First-principles data

Calculations on SnNiSb2 (space group P3m1, No. 156) with BLYP yield an atomic volume of 31.5 Å³/atom.

With HSEsol, we obtain for the (311) L12 AgPt3 surface (space group Pm-3m, No. 221) (film thickness 3.6 Å) an E_vac − EF of 5.09 eV.

With r²SCAN, we obtain for Au2CuSn3 (space group P312) a lattice constant a of 7.446 Å and a lattice constant c of 5.400 Å.

With DSH, we obtain for a neutral Ga interstitial in CsGaS3 (space group P21/c) (40-atom cell) a theoretical HOMO-LUMO energy gap ΔEHL of 2.374 eV, a total magnetic moment per cell of 1 Bohr magnetons and a maximum spin magnetic moment on a single atom of 0.285 Bohr magnetons.

Calculations on Ga4N3As (space group Pm) with PBEsol yield a near-Fermi-level density of states (DOS, window half-width ≈ 0.4 eV) of 0.057 states/eV per atom.

With PBEsol, we obtain for Si substituting for C in CsAgC2 (space group P42/mmc) (1 in 16) a theoretical largest gap near EF of 1.582 eV and a theoretical HOMO-LUMO energy gap ΔEHL of 1.582 eV.

With r2SCAN+D3(BJ), we obtain for substitutional Te on the As site in Ga5In2As2Sb5 (space group Imm2, No. 44) (1/4 substitution) a theoretical HOMO-LUMO energy gap ΔEHL of 0.000 eV.

With SevenNet-l3i5 (machine-learned potential), we obtain for InZnRhZr (space group F-43m, No. 216) (remark: without LO-TO splitting) a highest optical phonon frequency at Γ of 147 cm⁻¹.

With PBEsol, we obtain for a neutral Pt vacancy in a sheet of MnPt3O8 (36-atom cell, from the pure elements) (remark: not the ground state) a formation energy of 2.91 eV.

Calculations on a 2D form of TiZrHf3Se10 with HSE06 yield a theoretical largest gap near EF of 0.961 eV and a theoretical HOMO-LUMO energy gap ΔEHL of 0.961 eV.

Calculations on the (110) surface of GaGe2Bi (space group I-42d) (10.6 Å film) with r2SCAN+SOC yield a near-Fermi-level density of states (DOS, window half-width ≈ 0.2 eV) of 0.189 states/eV per atom.

Calculations on Pd8PtAs2 (space group C2/m, No. 12) with HSE06 yield a near-Fermi-level density of states (DOS, window half-width ≈ 0.4 eV) of 0.463 states/eV per atom.

Calculations on the (10-10) Al6ZrSc2 surface (space group P6/mmm, No. 191) (film thickness 19.9 Å) with optB86b-vdW yield a theoretical energy gap of 0.00 eV.

Calculations on Cd2MgSe3 (space group P1, No. 1) with r²SCAN yield a theoretical largest gap near EF of 1.585 eV and a theoretical HOMO-LUMO energy gap ΔEHL of 1.585 eV.

With r²SCAN, we obtain for a neutral Mn vacancy (site 2 of 2) in PtMn3N (space group P-4m2, No. 115) (simulation box of 40 atoms) a near-Fermi-level density of states (DOS, window half-width ≈ 0.4 eV) of 0.392 states/eV per atom, a spin polarisation of the electronic states near the Fermi level of 1.02 %, a total magnetic moment per cell of 4.093 Bohr magnetons and a maximum spin magnetic moment on a single atom of 3.490 Bohr magnetons.

With PBEsol, we obtain for the (001) Ag2Au5 surface (space group C2/c, No. 15) (film thickness 11.2 Å) an E_surf of 1.21 J/m².

With HSEsol, we obtain for the (100) surface of BeZnSn2As4 (space group I-42m) (14.4 Å film) a CBM depth below vacuum of 4.30 eV.

Calculations on substitutional P on the Ga site in Ga2S2Te (space group I41md, No. 109) (1/12 substitution) with vdW-DF2 (remark: doubtful: it includes the strain energy of another functional's geometry) yield a ΔE_sub of 2.30 eV.

Calculations on the (110) AlRu2Ti surface (space group P4/mmm, No. 123) (film thickness 8.5 Å) with PBEsol yield an E_vac − EF of 4.68 eV.

With HSE06+D3, we obtain for a 2D form of TaNaOCl4 (space group C2/m, No. 12) (2-layer slab) (remark: doubtful: the cells may differ in a second way, such as a distortion that only some of them made, so their differences needn't come from the stated change) a theoretical energy gap of 4.38 eV.

Calculations on Ga2Mg (space group I4/mmm, No. 139) with PBEsol yield a softest optical mode frequency at q = 0 (negative if unstable) of 91.83 cm⁻¹.

With r2SCAN+D3(BJ), we obtain for In5Zr4Sc (space group P4/mmm, No. 123) a near-Fermi-level density of states (DOS, window half-width ≈ 0.2 eV) of 0.680 states/eV per atom.

Calculations on substitutional Bi on the Mg site in spinel dimagnesium silicate (6.25% Bi-doped) with DD-r2SCANH (remark: doubtful) yield a theoretical largest gap near EF of 3.533 eV. When undoped Mg2SiO4 (forsterite, Pnma) is measured, the band gap is 7.8 eV.

Calculations on HfGeO4 (space group P-421m) with HISS yield a theoretical largest gap near EF of 5.624 eV and a theoretical HOMO-LUMO energy gap ΔEHL of 5.624 eV.